First-principles data

Crystal  Symmetry  Functional  Volume [Å³/atom]
rhombohedral CaAl2As2  R-3m  PET-OMAD-S (machine-learned potential)  23